- a 3-atom Fe cluster on Ru(0001), with a quarter layer of O in hcp hollows (2×2), lowest form found, including any reaction with the surface: r²SCAN+rVV10 (remark: it reacts with the surface, and a lower structure may well be missing; the slab's magnetism may be an artefact) d_min(Fe-Fe) in the cluster 2.68 Å, shortest distance to a surface O atom 1.89 Å, cluster charge by Bader (QTAIM) partitioning 2.27 e, sum of the Hirshfeld spin moments of the cluster atoms 3.3 μB, adhesion energy relative to the free cluster frozen in its supported geometry (positive = bound) 10.40 eV
- polar orthorhombic (Pca21) HfO2 with La on 6.25% of the cation sites and Ta on 6.25% of the cation sites, (001) film at +2% biaxial strain, one quasi-random Hf28La2Ta2O64 cell, lowest unconstrained path found for polarization reversal in 32 formula units: r²SCAN+rVV10 (remark: not checked against measurements; the path passes a structure below both polar states) energy barrier for polarization reversal 9.5 meV per formula unit
- amorphous ternary oxide containing indium and zinc in a mole ratio of 1 to 2, O atom (neighbours Zn at 1.97 Å (which has 4 O), Zn at 2.04 Å (4 O), Zn at 2.04 Å (4 O), In at 2.26 Å (5 O); 2.97 Å from the defect) at an O vacancy with one H 2.4 Å away (charge 0; as H on metal; the missing O was bonded to 2 In and 1 Zn; the metals nearest to the vacant site are In at 1.8 Å, Zn at 1.8 Å, In at 2.4 Å, In at 3.1 Å and Zn at 3.7 Å): HSE06 on r²SCAN geometries (remark: not checked against measurements; a learned potential made the glass; this form is never the stable one in HSE06) ¹⁷O Fermi contact term -43.8 MHz, smallest-magnitude principal component of the oxygen-17 hyperfine interaction -28.6 MHz, intermediate-magnitude principal value of the ¹⁷O hyperfine tensor -28.7 MHz, largest-magnitude ¹⁷O A-tensor principal component -74.3 MHz
- clean (10-10) surface of AlN, N atom (in C2H8NSi; bonded to 2 C and Si, and to Al of the surface) of reacted SiH3(NMe2) (split into C2H8NSi (on Al and N) and H (on Al)), coverage 1.08 per nm²: HSE06 ΔSCF on r²SCAN+rVV10 geometries (remark: not checked against measurements; other products may be lower) core-level N 1s binding-energy shift (relative to N bonded to 2 C and Si in gaseous SiH3(NMe2)) 0.51 eV
- F on N's site with added H near the interface of Si3N4 on the polar faces of GaN, 1.2 Å into the GaN from interface 1, the Ga face, (0001), of GaN against Si3N4: HISS (remark: one site in one model; not checked against measurements) energy gain on capture of a free H atom (positive if bound) without change of the charge state +1 2.84 eV, H binding energy E_b (free-atom reference, positive if bound, E_F at the GaN CBM) 1.55 eV
- gas-phase dissociation Cu(nacnac)(OH2)⁺ → Cu(nacnac)⁺ + H2O, nacnac: N,N'-dimethyl-2,4-pentanediiminato: ωB97M-V//ωB97X-D3(BJ) (remark: not checked against measurements; a structure keeps a stray imaginary mode) dissociation energy D_0 0.91 eV
- Si (Fd-3m), Ga interstitial at the interstitial-type Frank partial dislocation, Burgers vector 1/3⟨111⟩, line along ⟨110⟩, fault plane (111), core structure: 5/7 ring, with every atom fourfold, one defect per 15.4 Å of line: DFT-r2SCAN (remark: this method missed its lab check) E_b to the dislocation (E_b > 0 attractive), E_F − E_VBM = 0.16 eV 1.46 eV, E_b to the dislocation (E_b > 0 attractive), E_F − E_VBM = 0.42 eV 1.57 eV
- monoclinic ZrO2 (P2_1/c), carbon–calcium defect pair (C_{O}–Ca_{Zr}), charge -2, on the O site with 3 Zr at 2.05 to 2.16 Å: DFT-r2SCAN atoms-in-molecules (AIM) charge of one oxygen atom 4.3 Å from the defect's center -1.36 e